DFT (r2SCAN) run on a-In–Ga–Zn–O with cation ratio In:Ga:Zn = 2:1:3, In atom (neighbours O at 2.03, 2.16, 2.18 and 2.27 Å; nearest metal Zn at 2.80 Å; 1.98 Å from the defect) with the most spin in its sphere at an O vacancy (charge +1; the missing O was bonded to 1 In and 2 Zn; nearest metals Zn at 1.5 Å, In at 2.0 Å, Zn at 2.6 Å, Zn at 3.3 Å and Zn at 3.4 Å) (remark: not checked against measurements; a learned potential made the glass; it may ionize in a larger cell; this method's Ga and In couplings were 30 to 70% too small in two measured radicals; the isotropic part lacks core polarization; this form is never the stable one in HSE06) finished: A_iso(¹¹⁵In) = 2050 MHz, smallest-magnitude eigenvalue of the In-115 hyperfine matrix = 1993 MHz, A_mid(¹¹⁵In) (hyperfine principal value of intermediate magnitude) = 2000 MHz, largest-magnitude eigenvalue of the In-115 hyperfine matrix = 2158 MHz
HSE06 on r2SCAN geometries run on a-In–Ga–Zn–O with cation ratio In:Ga:Zn = 1:3:2, In atom (neighbours O at 2.05, 2.07, 2.14, 2.15 and 2.40 Å; nearest metal In at 3.35 Å; 4.3 Å from the defect) at an O vacancy (charge +1; the missing O was bonded to 2 Ga and 1 Zn; nearest metals Ga at 1.7 Å, Ga at 1.8 Å, Zn at 2.0 Å, Ga at 2.7 Å and Zn at 3.4 Å) (remark: not checked against measurements; a learned potential made the glass; this method's Ga and In couplings were 30 to 70% too small in two measured radicals; the isotropic part lacks core polarization; this form is never the stable one in HSE06) finished: A_iso(¹¹⁵In) = 43.1 MHz, smallest-magnitude eigenvalue of the In-115 hyperfine matrix = 41.8 MHz, A_mid(¹¹⁵In) (hyperfine principal value of intermediate magnitude) = 42.1 MHz, largest-magnitude eigenvalue of the In-115 hyperfine matrix = 45.4 MHz
DFT (r2SCAN) run on amorphous InGaZnO₄ quenched at 3 K/ps, In atom (neighbours O at 2.02, 2.03, 2.14, 2.26 and 2.61 Å; nearest metal Ga at 3.16 Å; 4.32 Å from the defect) at an O vacancy (charge +1; the missing O was bonded to 3 Ga; nearest metals Ga at 1.8 Å, Ga at 2.0 Å, Ga at 2.4 Å, Ga at 2.8 Å and Zn at 3.4 Å) (remark: not checked against measurements; a learned potential made the glass; this method's Ga and In couplings were 30 to 70% too small in two measured radicals; the isotropic part lacks core polarization; this form is never the stable one in HSE06) finished: A_iso(¹¹⁵In) = -23.6 MHz, smallest-magnitude eigenvalue of the In-115 hyperfine matrix = -22.5 MHz, A_mid(¹¹⁵In) (hyperfine principal value of intermediate magnitude) = -23.5 MHz, largest-magnitude eigenvalue of the In-115 hyperfine matrix = -24.8 MHz
DFT (r2SCAN) run on a-In–Ga–Zn–O with cation ratio In:Ga:Zn = 3:1:2, In atom (neighbours O at 2.08, 2.09, 2.11, 2.12 and 2.25 Å; nearest metal Ga at 3.12 Å; 4.31 Å from the defect) at an O vacancy (charge +1; the missing O was bonded to 1 In, 2 Ga and 1 Zn; nearest metals In at 1.8 Å, Ga at 2.1 Å, Zn at 2.1 Å, Ga at 2.2 Å and In at 3.8 Å) (remark: not checked against measurements; a learned potential made the glass; it may ionize in a larger cell; this method's Ga and In couplings were 30 to 70% too small in two measured radicals; the isotropic part lacks core polarization; this form is never the stable one in HSE06) finished: A_iso(¹¹⁵In) = 113 MHz, smallest-magnitude eigenvalue of the In-115 hyperfine matrix = 111 MHz, A_mid(¹¹⁵In) (hyperfine principal value of intermediate magnitude) = 112 MHz, largest-magnitude eigenvalue of the In-115 hyperfine matrix = 117 MHz
LAK on r2SCAN geometries run on a-In–Ga–Zn–O with cation ratio In:Ga:Zn = 3:2:1, In atom (neighbours O at 2.11, 2.13, 2.15, 2.21, 2.22 and 2.37 Å; nearest metal Ga at 3.05 Å; 4.21 Å from the defect) at interstitial H (charge 0; as H on metal; nearest metals Zn at 1.7 Å, Ga at 2.5 Å, In at 2.8 Å, Ga at 2.9 Å and In at 2.9 Å) (remark: a learned potential made the glass; the isotropic part lacks core polarization; this form is never the stable one in HSE06) finished: A_iso(¹¹⁵In) = -57.1 MHz, smallest-magnitude eigenvalue of the In-115 hyperfine matrix = -55.3 MHz, A_mid(¹¹⁵In) (hyperfine principal value of intermediate magnitude) = -57.6 MHz, largest-magnitude eigenvalue of the In-115 hyperfine matrix = -58.3 MHz
HSE06 on r2SCAN geometries run on a-In–Ga–Zn–O with cation ratio In:Ga:Zn = 3:1:1, In atom (neighbours O at 2.02, 2.11, 2.13, 2.17 and 2.45 Å; nearest metal In at 3.24 Å; 4.25 Å from the defect) at an O vacancy (charge +1; the missing O was bonded to 2 In and 1 Ga; nearest metals Ga at 1.9 Å, In at 2.2 Å, In at 2.6 Å, In at 3.5 Å and In at 3.7 Å) (remark: not checked against measurements; a learned potential made the glass; it may ionize in a larger cell; this method's Ga and In couplings were 30 to 70% too small in two measured radicals; the isotropic part lacks core polarization; this form is never the stable one in HSE06) finished: A_iso(¹¹⁵In) = 375 MHz, smallest-magnitude eigenvalue of the In-115 hyperfine matrix = 368 MHz, A_mid(¹¹⁵In) (hyperfine principal value of intermediate magnitude) = 369 MHz, largest-magnitude eigenvalue of the In-115 hyperfine matrix = 387 MHz
LAK on r2SCAN geometries run on amorphous In-Ga-Zn oxide (In:Ga:Zn = 2:3:1), In atom (neighbours O at 2.08, 2.13, 2.16, 2.22 and 2.22 Å; nearest metal Zn at 3.22 Å; 2.46 Å from the defect) at an O vacancy (charge +1; the missing O was bonded to 2 In and 1 Ga; nearest metals Ga at 1.8 Å, In at 2.5 Å, In at 2.5 Å, Zn at 2.9 Å and Ga at 3.0 Å) (remark: not checked against measurements; a learned potential made the glass; it may ionize in a larger cell; the isotropic part lacks core polarization; this form is never the stable one in HSE06) finished: A_iso(¹¹⁵In) = 318 MHz, smallest-magnitude eigenvalue of the In-115 hyperfine matrix = 308 MHz, A_mid(¹¹⁵In) (hyperfine principal value of intermediate magnitude) = 310 MHz, largest-magnitude eigenvalue of the In-115 hyperfine matrix = 337 MHz
LAK on r2SCAN geometries run on amorphous In-Zn oxide (In:Zn = 1:5), In atom (neighbours O at 2.08, 2.12, 2.15, 2.17, 2.33 and 2.46 Å; nearest metal Zn at 2.97 Å; 5.21 Å from the defect) at an O vacancy (charge +1; the missing O was bonded to 4 Zn; nearest metals Zn at 1.8 Å, Zn at 1.9 Å, Zn at 2.0 Å, Zn at 2.5 Å and Zn at 3.2 Å) (remark: not checked against measurements; a learned potential made the glass; the isotropic part lacks core polarization; this form is never the stable one in HSE06) finished: A_iso(¹¹⁵In) = 14.8 MHz, smallest-magnitude eigenvalue of the In-115 hyperfine matrix = 12.6 MHz, A_mid(¹¹⁵In) (hyperfine principal value of intermediate magnitude) = 12.8 MHz, largest-magnitude eigenvalue of the In-115 hyperfine matrix = 19.1 MHz
HSE06 on r2SCAN geometries run on amorphous In-Ga-Zn oxide (In:Ga:Zn = 1:1:2), In atom (neighbours O at 2.03, 2.05, 2.06, 2.17 and 2.37 Å; nearest metal Zn at 3.23 Å; 3.92 Å from the defect) at an O vacancy (charge +1; the missing O was bonded to 1 In, 1 Ga and 2 Zn; nearest metals Zn at 2.2 Å, Ga at 2.3 Å, In at 2.5 Å, Zn at 2.7 Å and Zn at 2.9 Å) (remark: not checked against measurements; a learned potential made the glass; this method's Ga and In couplings were 30 to 70% too small in two measured radicals; the isotropic part lacks core polarization; this form is never the stable one in HSE06) finished: A_iso(¹¹⁵In) = 57.5 MHz, smallest-magnitude eigenvalue of the In-115 hyperfine matrix = 56.6 MHz, A_mid(¹¹⁵In) (hyperfine principal value of intermediate magnitude) = 56.9 MHz, largest-magnitude eigenvalue of the In-115 hyperfine matrix = 59.0 MHz
LAK on r2SCAN geometries run on amorphous oxide of In and Ga in the atomic ratio 1:5, In atom (neighbours O at 2.08, 2.11, 2.11, 2.11 and 2.35 Å; nearest metal Ga at 3.17 Å; 2.85 Å from the defect) at an O vacancy holding two H (charge +1; as two H on metals; the missing O was bonded to 1 In and 3 Ga; nearest metals Ga at 2.1 Å, Ga at 2.3 Å, In at 2.3 Å, Ga at 2.9 Å and In at 3.6 Å) (remark: a learned potential made the glass; the structure isn't a minimum in HSE06; the isotropic part lacks core polarization; this form is never the stable one in HSE06) finished: A_iso(¹¹⁵In) = -57.8 MHz, smallest-magnitude eigenvalue of the In-115 hyperfine matrix = -56.4 MHz, A_mid(¹¹⁵In) (hyperfine principal value of intermediate magnitude) = -56.8 MHz, largest-magnitude eigenvalue of the In-115 hyperfine matrix = -60.1 MHz
DFT (r2SCAN) run on amorphous oxide of In and Ga in the atomic ratio 1:1, In atom (neighbours O at 2.07, 2.10, 2.15, 2.21 and 2.21 Å; nearest metal Ga at 3.15 Å; 2.45 Å from the defect) at an O vacancy (charge +1; the missing O was bonded to 3 In and 1 Ga; nearest metals Ga at 2.1 Å, In at 2.1 Å, In at 2.3 Å, In at 2.5 Å and Ga at 3.3 Å) (remark: not checked against measurements; a learned potential made the glass; this method's Ga and In couplings were 30 to 70% too small in two measured radicals; the isotropic part lacks core polarization; this form is never the stable one in HSE06) finished: A_iso(¹¹⁵In) = 210 MHz, smallest-magnitude eigenvalue of the In-115 hyperfine matrix = 204 MHz, A_mid(¹¹⁵In) (hyperfine principal value of intermediate magnitude) = 206 MHz, largest-magnitude eigenvalue of the In-115 hyperfine matrix = 220 MHz
LAK on r2SCAN geometries run on amorphous oxide of In and Zn in the atomic ratio 5:1, In atom (neighbours O at 2.08, 2.12, 2.19, 2.19, 2.22 and 2.29 Å; nearest metal In at 3.01 Å; 4.08 Å from the defect) at interstitial H (charge 0; as H on metal; nearest metals In at 2.0 Å, In at 2.1 Å, Zn at 3.1 Å, In at 3.2 Å and In at 3.5 Å) (remark: a learned potential made the glass; the structure isn't a minimum in HSE06; the isotropic part lacks core polarization; this form is never the stable one in HSE06) finished: A_iso(¹¹⁵In) = -74.0 MHz, smallest-magnitude eigenvalue of the In-115 hyperfine matrix = -63.2 MHz, A_mid(¹¹⁵In) (hyperfine principal value of intermediate magnitude) = -78.2 MHz, largest-magnitude eigenvalue of the In-115 hyperfine matrix = -80.5 MHz